Computed values

| crystal | space group | functional | anisotropy constant K [MJ/m³] | magnetocrystalline anisotropy (MCA) [meV per magnetic atom] | measured |
|---|---|---|---|---|---|
| V5Cr | Cmmm | r2SCAN + SOC | 0.0088 | 0.0011 | - |
| FeNi3 | R-3m | r2SCAN + SOC | -0.14 | -0.0096 | FeNi3 (Pm-3m): magnetic anisotropy constant = -0.0025 MJ/m³ (K1, slowly cooled, atomically ordered) |